formula, symmetry, system, theory, remark, WF [eV]
(110)-oriented cubic MnFe2Ge surface, Fm-3m, 4.0 Å slab, PBEsol, -, 4.29
(10-10)-oriented hexagonal Hf2CrB6 surface, P6/mmm, 13.8 Å slab, r2SCAN, doubtful, 4.38
TiSiSb, -, "(100) film, about 9 Å thick (on the ordered crystal's own axes), with Zr for the outermost Ti", r2SCAN, -, 3.93
(10-10)-oriented hexagonal Mg3RhCu2In3 surface, P-62m, 13.1 Å slab, SOGGA, -, 4.08